Simulation summary

Compound, Space group, Functional, Result
CsHSO4, P21/m, r2SCAN, bulk modulus divided by modulus of rigidity 2.43; longitudinal elastic wave velocity (vl) 2.94 km s⁻¹; sound velocity vT (shear mode) 1.52 km s⁻¹; average sound speed v_avg 1.70 km s⁻¹; Debye temperature θD 200 K; theoretical minimum κL 0.52 W/(m K)
CaIn5S8, F-43m, r²SCAN+rVV10, minimum In–S interatomic distance 2.58 Å; minimum Ca–S interatomic distance 2.64 Å
SrCa2Sc6O12, P-3, r2SCAN, n-type DOS effective mass 3.1 m_e; conduction band effective density of states Nc at 300 K 1.3e+20 cm^-3; splitting between the lowest and second-lowest conduction bands 0.85 eV; hole mass 3.8 m_e; valence band DOS mass 6.1 m_e; NV (300 K) 3.7e+20 cm^-3
FrTbTe2, R-3m, r²SCAN+rVV10, ab-plane hole mass 0.39 m_e; hole effective mass along the c axis 3.5 m_e
Mg5Au, Cmcm, r2SCAN, volume-normalised absorption cross-section of a small spherical particle in water over 400–700 nm 8.9 μm²/μm³; volume-normalised absorption cross-section of a small spherical particle in water over 700–1350 nm 1.6 μm²/μm³
Ti2TaW, Imma, r2SCAN, ε2^inter(3 eV) 17; ε2^inter(5 eV) 15
Rh2Ir2Cu, P-3m1, r2SCAN, electric field gradient Vzz at Rh -1.91 ×10²¹ V/m²; quadrupole asymmetry parameter for rhodium 0.00; electric field gradient Vzz at Cu -1.28 ×10²¹ V/m²; quadrupole asymmetry parameter for copper 0.00; magnitude of the Cu quadrupole coupling constant 6.79 MHz; highest Cu NQR frequency 3.40 MHz
LaPt3Sn, P4mm, r2SCAN, electric field gradient Vzz at La 6.18 ×10²¹ V/m²; quadrupole asymmetry parameter for lanthanum 0.00; magnitude of the La quadrupole coupling constant 30.8 MHz; highest La NQR frequency 6.59 MHz; electric field gradient Vzz at Sn -13.8 ×10²¹ V/m²; quadrupole asymmetry parameter for tin 0.00